LAK with a full core hole on r2SCAN geometries predicts that an O atom (neighbours Ga at 1.81 Å (which has 4 O), Ga at 1.82 Å (4 O), Zn at 1.96 Å (4 O)) in amorphous InGaZnO4 (defect-free, quenched sample 3, 1 eV broadening, energy scale calibrated to ZnO's measured peak) (remark: not checked against measurements; a learned potential made the glass) has a cross section at the 1st of 2 maxima in the O K-edge NEXAFS spectrum of 1.10 Mb and an O K-edge XANES peak height (absolute cross section, 2nd of 2 peaks) of 0.85 Mb.